Calculated properties

We ran HSE on a Sn dopant on an Al site in alpha-aluminum(III) oxide (charge 0, spin 1/2, about C3 symmetry, nucleus: Al with 6 O at 1.85 to 2.01 Å, 4.94 Å from the atom with the most spin, mean of 3 alike) (remark: this charge is never the stable one; the isotropic part lacks core polarization) and found that its isotropic ²⁷Al hyperfine coupling a is 3.80 MHz and its axial ²⁷Al hyperfine coupling b (A∥ = a + 2b) is 0.23 MHz.

We ran HSE on a Mg dopant on an Al site in wurtzite aluminium nitride (charge 0, spin 1/2, about C3v symmetry, nucleus: Al with 4 N at 1.87 to 1.91 Å, 1.91 Å from the atom with the most spin, mean of 3 alike) (remark: the isotropic part lacks core polarization) and found that its isotropic ²⁷Al hyperfine coupling a is -25.8 MHz and its axial ²⁷Al hyperfine coupling b (A∥ = a + 2b) is 1.05 MHz.